N vacancy near the interface of Si$_3$N$_4$ on polar Al$_{0.25}$Ga$_{0.75}$N surfaces, 5.3 Å deep in a-Si$_3$N$_4$ on N-face Al$_{0.25}$Ga$_{0.75}$N (000$\bar{1}$), interface 2, 3 Si neighbours | hybrid DFT (HSE06) (remark: one site in one model) | net spin polarization N↑ − N↓ in charge state 0: 1 μB | minimum Si–Si distance across the vacancy (q = 0): 2.33 Å | maximum Hirshfeld spin moment on a single atom (Si), charge state 0: 0.40 μB
defect complex of an oxygen vacancy and an added nitrogen atom near the a-SiO$_2$/a-InGaZnO$_4$ heterointerface, z = 3.3 Å into amorphous InGaZnO$_4$, with z = 0 at interface 1 | hybrid DFT (HSE06) (remark: one site in one model) | net spin polarization N↑ − N↓ in charge state -1: 0.00 μB | minimum bond length at the N atom (N–Ga bond), charge state -1: 1.87 Å | intrinsic atomic orbital (IAO) partial charge of N in charge state -1: -1.30 e
an O vacancy near the interface of SiO2 on 4H-SiC(11-20), 0.6 Å into the amorphous SiO2 from interface 1, at a site bonded to 2 Si | hybrid DFT (HSE06) (remark: one site in one model) | net spin polarization N↑ − N↓ in charge state +2: 0.00 μB | minimum Si–Si distance across the vacancy (q = +2): 3.73 Å
O vacancy with Mg in place of Hf beside it near the interface of amorphous HfO2 on amorphous InGaZnO4, z = 0.0 Å into amorphous HfO$_2$, with z = 0 at interface 1 | hybrid DFT (HSE06) (remark: one site in one model) | net spin polarization N↑ − N↓ in charge state -1: 1 μB | maximum Hirshfeld spin moment on a single atom (In), charge state -1: 0.41 μB
defect complex of an oxygen vacancy and an added nitrogen atom near the a-HfO$_2$/a-In$_2$O$_3$ heterointerface, z = 5.4 Å into amorphous HfO$_2$, with z = 0 at interface 1 | hybrid DFT (HSE06) (remark: one site in one model) | net spin polarization N↑ − N↓ in charge state +1: 0.00 μB | minimum bond length at the N atom (N–O bond), charge state +1: 1.504 Å | intrinsic atomic orbital (IAO) partial charge of N in charge state +1: -0.50 e
H interstitial near the amorphous Al$_2$O$_3$/amorphous InGa$_3$Zn$_2$O$_8$ interface, depth of 1.9 Å in amorphous Al$_2$O$_3$ from interface 1, 1 O neighbor(s) in charge state +1, 1 Ga neighbor(s) in charge state -1 | hybrid DFT (HSE06) (remark: one site in one model; the H stays a proton, with its electrons on the stack's own atoms) | net spin polarization N↑ − N↓ in charge state 0: 1 μB | minimum bond length at the H atom (H–O bond), charge state 0: 0.982 Å | intrinsic atomic orbital (IAO) partial charge of H in charge state 0: 0.33 e | maximum Hirshfeld spin moment on a single atom (Ga), charge state 0: 0.40 μB
Ta on Mo's site in free-standing monolayer 2H-MoSe2 | hybrid DFT (HSE06) (remark: such sites, shapes and spins missed their lab check) | total spin magnetisation (q = +1): 0.0 μB | shortest Ta–Se interatomic distance at charge +1: 2.53 Å | total spin magnetisation (q = 0): 1 μB | shortest Ta–Se interatomic distance at charge 0: 2.53 Å | Bader (QTAIM) charge of the Ta atom, q = 0: 1.68 e | total spin magnetisation (q = -1): 0.0 μB
Ga replacing Hf near the interface of an amorphous HfO$_2$ layer on amorphous InGaZn$_4$O$_7$, a-HfO$_2$ side, 0.7 Å from interface 1, site with 5 O nearest neighbors | hybrid DFT (HSE06) (remark: one site in one model) | net spin polarization N↑ − N↓ in charge state +1: 0.00 μB | minimum bond length at the Ga atom (Ga–O bond), charge state +1: 1.847 Å | intrinsic atomic orbital (IAO) partial charge of Ga in charge state +1: 1.02 e
vacant Si site near the interface between a pseudomorphic Si$_{0.5}$Ge$_{0.5}$ layer and its Si(001) substrate, 3.5 Å deep in Si$_{0.5}$Ge$_{0.5}$ from interface 1, site coordinated by 2 Ge and 2 Si | hybrid DFT (HSE06) (remark: one site in one model) | net spin polarization N↑ − N↓ in charge state -2: 0.00 μB | minimum Si–Si distance across the vacancy (q = -2): 2.61 Å
adatom of O on the Se face of free-standing Janus 2H-MoSSe monolayer | hybrid DFT (HSE06) (remark: such sites, shapes and spins missed their lab check) | total spin magnetisation (q = 0): 0.0 μB | shortest O–Se interatomic distance at charge 0: 1.64 Å | vertical height of O above the outermost atomic layer of the monolayer, charge state 0: 1.50 Å | Bader (QTAIM) charge of the O atom, q = 0: -0.99 e | total spin magnetisation (q = -1): 1 μB | shortest O–Se interatomic distance at charge -1: 1.69 Å
a Si dangling bond (backed by one Ge, one O and one Si) with added NH2 near the interface of HfO2/SiO2 on Si0.75Ge0.25(001) strained to Si, 0.6 Å into the Si0.75Ge0.25 from interface 1, the upper (001) face of Si0.75Ge0.25 against SiO2 | hybrid DFT (HSE06) (remark: one site in one model) | net spin polarization N↑ − N↓ in charge state 0: 0.00 μB
a regular Si-Si bond with added H and NH2 near the interface of SiO2 on Si(001) (model 2), 1.9 Å into the Si from interface 1 | hybrid DFT (HSE06) (remark: one site in one model) | net spin polarization N↑ − N↓ in charge state 0: 0.00 μB
Ga_Sn in a puckered SnS single layer without substrate | hybrid DFT (HSE06) (remark: such sites, shapes and spins missed their lab check) | total spin magnetisation (q = +1): 0.0 μB | shortest Ga–S interatomic distance at charge +1: 2.29 Å | Bader (QTAIM) charge of the Ga atom, q = +1: 1.35 e | total spin magnetisation (q = 0): 1 μB | shortest Ga–S interatomic distance at charge 0: 2.34 Å | Bader (QTAIM) charge of the Ga atom, q = 0: 0.93 e
freestanding β-phase ZrNCl monolayer with one Cl atom replaced by Zr | hybrid DFT (HSE06) (remark: a carrier spreads over the cell; such sites, shapes and spins missed their lab check) | total spin magnetisation (q = 0): 1 μB
near-interface oxygen vacancy in a-HfO$_2$/a-In$_3$GaZn$_2$O$_8$, d = 5.0 Å from interface 1 into a-In$_3$GaZn$_2$O$_8$, first shell 3 Ga / 1 Zn | hybrid DFT (HSE06) (remark: one site in one model; the defect moves or rebonds away from this site) | net spin polarization N↑ − N↓ in charge state +2: 0.00 μB | minimum Ga–Ga distance across the vacancy (q = +2): 3.05 Å
interstitial H atom close to the interface of a-Al$_2$O$_3$ with bixbyite-type In$_2$O$_3$(001), 7.3 Å into the bixbyite In2O3 from interface 1, bonded to 1 O at charge +1, bonded to 2 In at charge -1 | hybrid DFT (HSE06) (remark: one site in one model) | net spin polarization N↑ − N↓ in charge state -1: 0.00 μB | minimum bond length at the H atom (H–In bond), charge state -1: 2.054 Å | intrinsic atomic orbital (IAO) partial charge of H in charge state -1: -0.25 e
dangling bond on a Si atom back-bonded to two Si atoms and one O atom near the HfO$_2$/SiO$_2$/Si(001) interface (model 2), 0.6 Å above the lower Si(001)/SiO$_2$ interface, in the Si, interface 4 | hybrid DFT (HSE06) (remark: one site in one model) | net spin polarization N↑ − N↓ in charge state 0: 1 μB | minimum bond length at the Si atom (Si–O bond), charge state 0: 1.645 Å | intrinsic atomic orbital (IAO) partial charge of Si in charge state 0: 0.54 e | maximum Hirshfeld spin moment on a single atom (Si), charge state 0: 0.59 μB
inner-site W_N defect in an isolated WSi$_2$N$_4$ monolayer | hybrid DFT (HSE06) (remark: such sites, shapes and spins missed their lab check) | total spin magnetisation (q = +1): 0.0 μB | total spin magnetisation (q = 0): 1 μB | total spin magnetisation (q = -1): 0.0 μB | total spin magnetisation (q = -2): 3 μB
N3≡Ga• dangling bond near the Al$_2$SiO$_5$/GaN(0001) interface, interface 1 (Al$_2$SiO$_5$ on Ga-polar GaN(0001)), 0.8 Å into the GaN | hybrid DFT (HSE06) (remark: one site in one model) | net spin polarization N↑ − N↓ in charge state 0: 1 μB | minimum bond length at the Ga atom (Ga–N bond), charge state 0: 1.982 Å | intrinsic atomic orbital (IAO) partial charge of Ga in charge state 0: 0.60 e | maximum Hirshfeld spin moment on a single atom (Ga), charge state 0: 0.47 μB
missing In atom with 3 H atoms added, near the boundary of amorphous Al$_2$O$_3$ on amorphous In$_3$GaZn$_2$O$_8$, z = 2.3 Å into amorphous In$_3$GaZn$_2$O$_8$, with z = 0 at interface 1 | hybrid DFT (HSE06) (remark: one site in one model) | net spin polarization N↑ − N↓ in charge state +1: 1 μB | maximum Hirshfeld spin moment on a single atom (O), charge state +1: 0.85 μB
defect complex of an oxygen vacancy and an added nitrogen atom near the a-Al$_2$O$_3$/a-InGaZn$_4$O$_7$ heterointerface, z = 1.9 Å into amorphous Al$_2$O$_3$, with z = 0 at interface 1 | hybrid DFT (HSE06) (remark: one site in one model) | net spin polarization N↑ − N↓ in charge state +1: 0.00 μB | minimum bond length at the N atom (N–O bond), charge state +1: 1.489 Å | intrinsic atomic orbital (IAO) partial charge of N in charge state +1: -0.75 e
vacant Si site near the interface between a pseudomorphic Si$_{0.75}$Ge$_{0.25}$ layer and its Si(001) substrate, 7.6 Å deep in Si$_{0.75}$Ge$_{0.25}$ from interface 1, site coordinated by 1 Ge and 3 Si | hybrid DFT (HSE06) (remark: one site in one model) | net spin polarization N↑ − N↓ in charge state -2: 0.00 μB | shortest distance between neighbouring atoms across the vacancy, Si-Ge, charge state -2: 2.67 Å
interstitial H near the GeO$_2$/Ge(001) interface, interface 1, 6.3 Å deep in Ge, 2 bonded Ge neighbours when charged +1, 1 when charged -1 | hybrid DFT (HSE06) (remark: one site in one model) | net spin polarization N↑ − N↓ in charge state +1: 0.00 μB | minimum bond length at the H atom (H–Ge bond), charge state +1: 1.659 Å | intrinsic atomic orbital (IAO) partial charge of H in charge state +1: -0.10 e
one NO molecule on free-standing monolayer h-BN with a triangular nine-atom hole (six B and three N) whose 9 rim atoms each carry one H, in its physisorption well on the way in | HSE06-D3(BJ) on r2SCAN+rVV10 geometries | net spin magnetisation: 1 μB | computed band gap at Γ for a periodic sheet of 96 atoms: 2.80 eV
an adatom of S on the S face on free-standing monolayer WSSe (Janus 2H) | hybrid DFT (HSE06) (remark: such sites, shapes and spins missed their lab check) | total spin magnetisation (q = +1): 1 μB | total spin magnetisation (q = 0): 0.0 μB | total spin magnetisation (q = -1): 1 μB
As dangling-bond defect (two As–Ga back bonds, one As–In) after F addition, in the interfacial region of Al$_2$O$_3$ on In$_{0.5}$Ga$_{0.5}$As(110), 1.0 Å into the In$_{0.5}$Ga$_{0.5}$As from interface 2, lower (110) face of In$_{0.5}$Ga$_{0.5}$As against Al$_2$O$_3$ | hybrid DFT (HSE06) (remark: one site in one model; the passivant doesn't stay bonded at the defect; the defect moves or rebonds away from this site; its depth differs with its charge) | net spin polarization N↑ − N↓ in charge state -1: 1 μB | minimum bond length at the F atom (F–Ga bond), charge state -1: 1.906 Å | intrinsic atomic orbital (IAO) partial charge of F in charge state -1: -0.55 e | maximum Hirshfeld spin moment on a single atom (As), charge state -1: 0.62 μB
Ti replacing Hf near the interface of an amorphous HfO$_2$ layer on amorphous SiO$_2$, a-HfO$_2$ side, 0.4 Å from interface 2, site with 7 O nearest neighbors | hybrid DFT (HSE06) (remark: one site in one model) | net spin polarization N↑ − N↓ in charge state -3: 1 μB | minimum bond length at the Ti atom (Ti–O bond), charge state -3: 2.024 Å | intrinsic atomic orbital (IAO) partial charge of Ti in charge state -3: 1.29 e | maximum Hirshfeld spin moment on a single atom (Ti), charge state -3: 0.89 μB
S vacancy filled by NO in a freestanding 2H-MoS$_2$ monolayer | hybrid DFT (HSE06) (remark: the same atoms are lower as another defect; such sites, shapes and spins missed their lab check) | total spin magnetisation (q = +1): 0.0 μB | total spin magnetisation (q = 0): 1 μB | total spin magnetisation (q = -1): 0.0 μB
O dangling bond (backed by one Hf) with F in place of the O near the interface of amorphous HfO2 on monolayer WS2, z = 2.0 Å into amorphous HfO$_2$, with z = 0 at interface 1 | HSE06+D3(BJ) (remark: one site in one model) | net spin polarization N↑ − N↓ in charge state 0: 0.00 μB | minimum bond length at the F atom (F–Hf bond), charge state 0: 1.912 Å | intrinsic atomic orbital (IAO) partial charge of F in charge state 0: -0.50 e
Y adatom defect in free-standing monolayer MoTe$_2$ (2H phase) | hybrid DFT (HSE06) (remark: the spin is unsure; may be a broken-symmetry spin state; such sites, shapes and spins missed their lab check) | total spin magnetisation (q = 0): 1 μB | total spin magnetisation (q = -1): 2 μB
adatom of Au on free-standing monolayer WS2 (2H) under 2% biaxial compression | hybrid DFT (HSE06) (remark: such sites, shapes and spins missed their lab check) | total spin magnetisation (q = +1): 0.0 μB | shortest Au–S interatomic distance at charge +1: 2.26 Å | vertical height of Au above the outermost atomic layer of the monolayer, charge state +1: 2.21 Å | Bader (QTAIM) charge of the Au atom, q = +1: 0.36 e | total spin magnetisation (q = 0): 1 μB | shortest Au–S interatomic distance at charge 0: 2.41 Å
O interstitial near the amorphous Al$_2$O$_3$/amorphous InGaZnO$_4$ interface, host a-InGaZnO$_4$, depth from interface 1: 0.5 Å, bonded neighbors: 1 O at q = +2, 2 Ga and 1 Zn at q = -2 | hybrid DFT (HSE06) (remark: one site in one model; the defect moves or rebonds away from this site) | net spin polarization N↑ − N↓ in charge state -2: 0.00 μB | minimum bond length at the O atom (O–Ga bond), charge state -2: 1.814 Å | intrinsic atomic orbital (IAO) partial charge of O in charge state -2: -0.94 e